{"compound": "a 2-atom W cluster on W(110)", "system": "lowest form found, unreacted with the surface", "method": "PBEsol", "remark": "the same calculation in r2SCAN+rVV10 missed its lab check", "binding energy per atom against isolated adatoms (positive if bound) [eV]": 0.17, "energy to detach one atom as an isolated adatom [eV]": 0.35, "energy per atom relative to the bulk metal [eV]": 1.34, "binding energy per atom against free atoms (positive if bound) [eV]": 7.80}
{"compound": "RhAl", "space_group": "Pm-3m", "system": "free-standing 0.49 nm diameter [110] nanowire, 6 atoms per repeat, as Al3Rh3, 300 K, current along the wire", "method": "PBEsol on rescaled r2SCAN geometries", "remark": "not checked against measurements; gapped, so only thermal carriers conduct and the value is very unsure", "ballistic conductance [G₀]": 0.142, "ballistic conductance per cross-sectional area [×10¹⁵ S/m²]": 0.0588, "ratio to the bulk's ballistic conductance per area": 0.139, "ratio to the bulk's conductivity (at the same constant relaxation time)": 0.0628}